DFT results

compound; space group; case; theory; remark; result
reaction CoI3(g) → CoI2(g) + I(g); -; -; CCSD(T)//ωB97X-D3(BJ); "not checked against measurements; some of this molecule's thresholds have a large triples correction"; bond dissociation energy D_0 0.92 eV
parallel bilayer of PtSe2 on SnS2 with its upper layer shifted 1/6 of the cell's long diagonal from AbC CaB stacking; -; sites lettered from the bottom, anions in capitals, strained to a common lattice, AbC AbC is at 1/3; r2SCAN+rVV10; not checked against measurements; "bilayer energy minus that of the AbC AbC stacking sequence 52.42 meV per unit cell; distance from the top atomic plane of the lower layer to the bottom atomic plane of the upper layer 3.509 Å; electrostatic potential difference (vacuum above minus vacuum below) -50.8 mV"
a-InGaZnO4; -; "metal with a share of the trapped electrons at interstitial H (charge -1; with two electrons trapped on metals)"; HSE06 ΔSCF on r2SCAN geometries; "not checked against measurements; a learned potential made the glass; some sites may ionize in a larger cell; some sites include a lasting rearrangement of the glass; most sites are probably less stable than at charge +1"; site-to-site variation (1σ) in the Ga 2p core-level shift across the 18 sites where the atom in question is Ga 0.26 eV
pristine Rh(111) surface; -; reaction N2H4 → NH2* + NH2* (dissociative adsorption), 0.99 nm² surface cell; transition-state theory on rev-vdW-DF2//r2SCAN+rVV10; "r2SCAN+rVV10 missed its lab check on barriers; its electronic state is in doubt; r2SCAN+rVV10's magnetism here may be an artefact"; "log10 of the rate constant in s⁻¹ from the adsorbed state at 100 °C 9.0; log10 of the rate constant in s⁻¹ from the adsorbed state at 200 °C 9.8; log10 of the rate constant in s⁻¹ from the adsorbed state at 300 °C 10.4; log10 of the rate constant in s⁻¹ from the adsorbed state at 400 °C 10.8"
α-cristobalite SiO2(101) with 4.9 ≡Si-OH per nm² (one OH per surface Si bearing it); -; "etch step (*O)2(*S)SiF + HF(g) + NH3(g) → (*O)(*S)SiF2 + *OH + NH3(g) (HF breaking the Si-O back bond, with NH3 as the proton's relay; S in place of one of the site's O neighbours), 1.63 nm² surface cell"; r2SCAN+rVV10; the saddle covers only a later part of the step; lower bound on the magnitude of the transition-state imaginary frequency 70 cm-1
bare Cu(111); -; "surface Cu atom (bonded to 9 Cu, and to Cl of the adsorbate; level with the adsorbate-free surface's top heavy atom; one of 6 alike) beside intact adsorbed MoOCl4, coverage 1.14 per nm²"; RPBE ΔSCF on r2SCAN+rVV10 geometries; "its lab check passed, but had no case like this; at best metastable, as a reacted form is lower"; "E_B(Cu 2p3/2) (E_F = 0, calibrated to one experimental line) 932.64 eV; Cu 2p3/2 binding energy shift relative to the substrate peak -0.17 eV"
gaseous SiCl2BrI; -; name: bromodichloroiodosilane; ωB97M-V//ωB97X-D3(BJ); -; "Si 3s character of the excess-electron orbital in the relaxed anion 28 %; I 5p character of the excess-electron orbital in the relaxed anion 27 %; Br 4p character of the excess-electron orbital in the relaxed anion 17 %; Si 3p character of the excess-electron orbital in the relaxed anion 15 %; Cl 3p character of the excess-electron orbital in the relaxed anion 8 %; RMS radius of the excess-electron orbital in the relaxed anion 2.5 Å"
clean Ge0.875Sn0.125(001)-2×1, strained to the lattice of Ge (−1.9%); -; reaction PH3(g) → PH2* + H* (dissociative adsorption) at the two atoms of one dimer (bare Ge and bare Ge), 2.56 nm² cell; transition-state theory on HSE06-D3(BJ)//r2SCAN+rVV10; "r2SCAN+rVV10 missed its lab check on barriers; one random arrangement of the alloy"; "decadic logarithm of the rate per available site in 1/s, from the gas phase over the barrier, at 1 Torr and 300 °C 3.1; decadic logarithm of the rate per available site in 1/s, from the gas phase over the barrier, at 1 Torr and 400 °C 2.9; decadic logarithm of the rate per available site in 1/s, from the gas phase over the barrier, at 1 Torr and 500 °C 2.9; log10 of the rate constant in s⁻¹ from the adsorbed state at 300 °C 4.4; log10 of the rate constant in s⁻¹ from the adsorbed state at 400 °C 5.6; log10 of the rate constant in s⁻¹ from the adsorbed state at 500 °C 6.5"
magnesium fluoride (MgF2); #136; rutile prototype, Strukturbericht C4; r2SCAN meta-GGA; -; "Bader charge of Mg (on the site beside 6 F) 1.72 e; Bader charge of F (on the site beside 3 Mg) -0.86 e"
one Ag atom on free-standing monolayer h-BN with a six-atom hole (one ring); -; at its adsorption site; r2SCAN+rVV10; this method missed its lab check; normal distance to the central plane of the 2D layer 0.00 Å
the gas-phase reaction P(OtBu)3 → P(OH)(OtBu)2 + Me2C=CH2; -; -; transition-state theory on CCSD(T)//PBE0-D3(BJ); not checked against measurements; "log10[k∞(200 °C)/s⁻¹] -10.4; log10[k∞(300 °C)/s⁻¹] -6.1; log10[k∞(400 °C)/s⁻¹] -3.1"
non-crystalline In-Ga oxide of metal composition In:Ga = 1:1; -; O atom (bonded to 1 In and 2 Ga at 1.86 to 2.17 Å), pristine structure from quench run 4; LAK on r2SCAN geometries; "such values missed their lab check; a learned potential made the glass"; ¹⁷O quadrupole coupling C_Q (eQV_zz/h) 3.78 MHz